Within PBEsol+DMFT, Rh3Pt (P63/mmc) is found to have a largest lasting moment of a d shell in the paramagnet of 0.207 μB, a largest instantaneous moment of a d shell of 1.328 μB and a mass enhancement of the quasiparticles of 1.232.
Within HSE06, CaZrP2(11-20) (R3m) (3.8 Å thick) is found to have a calculated band gap of 1.31 eV.
Within PBEsol, a (11-20) film of Rb4BeP2 (about 9 Å thick (on the ordered crystal's own axes), with Sn for the outermost Be) is found to have an electron affinity of 2.50 eV.
FeIr2Al4 (P4/mmm) was studied in LDA (remark: doubtful: it includes the strain energy of another functional's geometry), where its energy of formation equals -0.69 eV per atom.
TlI-type TlBr was studied in HSE06, where its calculated band gap equals 2.72 eV. Experiment gives TlBr (cubic, Pm-3m) a band gap of 2.68 eV (298 K).
Within PET-MAD-S 1.6 (machine-learned potential), Au3AgSn3(10-11) (R-3) (12.9 Å thick) is found to have a surface energy of 0.55 J/m².
Within HLE16, the point defect Li_Si in CuSiO3 (Pmma) (x_Li = 25%) (remark: not the ground state) is found to have a net spin moment of the cell of 5.025 μB and a largest spin moment on one atom of 0.910 μB.
Within LDA, La2SbTe3(100) (P4/nmm) (4.4 Å thick) is found to have a density of states within about 0.2 eV of the Fermi level of 0.557 states/eV per atom.
Within r2SCAN, InGaAl2N4 (I-42m) is found to have a lattice constant a of 4.564 Å and a lattice constant c of 9.059 Å.
La2CrO6(001) (C2/c) (16.0 Å thick) was studied in r2SCAN, where its electron affinity equals 3.17 eV.
Within rVV10, the point defect Pb_Ga (site 4 of 5) in In3Ga5Se8 (P3m1) (substitution level 1/15) (remark: doubtful) is found to have a net spin moment of the cell of 0.333 μB and a largest spin moment on one atom of 0.041 μB.
The (100) surface of Y2HfGa2 (P4/mbm) (10.9 Å film) was studied in r2SCAN+SOC, where its work function equals 3.12 eV.
Within r2SCAN, the point defect Ga_Sc (next to 2 As, 3 Sb and 1 Te) in Sc4Sb2AsTe (P2/m) (substitution level 1/16) is found to have a substitution energy of 2.96 eV.
Y2Sc2O (P4/mmm) was studied in r2SCAN, where its density of states within about 0.4 eV of the Fermi level equals 1.054 states/eV per atom.
Within r2SCAN, Hf2CuGe2(010) (C2/m) (3.8 Å thick) is found to have a density of states within about 0.2 eV of the Fermi level of 0.606 states/eV per atom.
HfPd2Si2(100) (I4/mmm) (5.8 Å thick) was studied in WC, where its density of states within about 0.2 eV of the Fermi level equals 0.633 states/eV per atom.
Within PBEsol, V2MoAu (P4/mmm) is found to have a volume of 14.5 Å³ per atom.
KSnH(010) (P21/m) (13.7 Å thick) was studied in PBEsol, where its ionization potential equals 2.88 eV.
SiSn(001) (I213) (slab thickness 14.3 Å, H-passivated) was studied in HSEsol, where its density of states within about 0.2 eV of the Fermi level equals 0.133 states/eV per atom.
Within r2SCAN+rVV10, the point defect V_S (q = 0) (site 2 of 4) in Cu4MnSi2S7 (P1) (calculated in a cell of 28 atoms) is found to have a net spin moment of the cell of 10 μB and a largest spin moment on one atom of 4.401 μB.
Within r2SCAN-L, TiAl5 (C2/m) is found to have a calculated band gap of 0.00 eV.
Within r2SCAN, MgIn2 (P-62m) is found to have a lattice constant a of 5.713 Å, a lattice constant c of 5.173 Å, a density of 5.768 g/cm³, a mean distance to the nearest neighbour of 3.203 Å and a shortest distance between two atoms of 3.193 Å.
A neutral Zn vacancy in Pd2NiZn (Fm-3m) (32-atom cell) was studied in r2SCAN+rVV10 (remark: doubtful: the run may have ended in a false, metastable or unconverged electronic or spin state), where its density of states within about 0.4 eV of the Fermi level equals 0.778 states/eV per atom, its spin polarisation near the Fermi level equals -72.88 %, its net spin moment of the cell equals 8.096 μB and its largest spin moment on one atom equals 0.913 μB.
Within PET-OMat-S+D3(BJ) (machine-learned potential), the point defect Ni_Al (next to 3 P and 1 Sb) in Ga3AlP3Sb (P3m1) (substitution level 1/6) is found to have a substitution energy of 1.48 eV.
SrPdSi(001) (P213) (13.0 Å thick) was studied in SCAN+rVV10, where its work function equals 3.30 eV.
Within LDA, In3AlAs2Sb2 (R3m) (remark: doubtful: it includes the strain energy of another functional's geometry) is found to have an energy of formation of -0.12 eV per atom.
Within HSE12s, BaMgAg(001) (Pnma) (4.5 Å thick) is found to have a calculated band gap of 0.00 eV.
PdSn(11-20) (P63/mmc) (6.1 Å thick) was studied in r2SCAN+SOC, where its density of states within about 0.2 eV of the Fermi level equals 0.455 states/eV per atom.
The point defect V_Ge (q = 0) (site 2 of 2) in GeC (P2/m) (Ge-rich limit, 32-atom supercell) was studied in LDA (remark: doubtful: it includes the strain energy of another functional's geometry), where its defect formation energy equals 3.20 eV.
The point defect Ag_Sb (q = 0) in RbNaAgSb (P21/m) (calculated in a cell of 32 atoms) was studied in MS-PBEl (remark: doubtful), where its net spin moment of the cell equals 0.221 μB and its largest spin moment on one atom equals 0.007 μB.
Fe4RuCo4Ni (Pm) was studied in MACE-MPA-0 (machine-learned potential), where its elastic Debye temperature equals 402.7 K.
Within HSE06, the point defect Sb_Te (3-fold site) in BiTeO4 (P1) (substitution level 1/8) is found to have a substitution energy of 0.33 eV.